[PBEsol on HSE06 geometries] m-HfO2, Nb_Hf-Vac_O pair, charge -1, spin 1, on the O site with 4 Hf at a mean 2.20 Å, about C1 symmetry, nucleus: Hf with 6 O at 2.00 to 2.27 Å, 3.28 Å from the atom with the most spin (remark: hardly checked against measurements for such a metal; the isotropic part lacks core polarization): ¹⁷⁷Hf Fermi contact hyperfine interaction = -8.38 MHz, dipolar ¹⁷⁷Hf hyperfine coupling constant T (A∥ = a_iso + 2T) = -0.91 MHz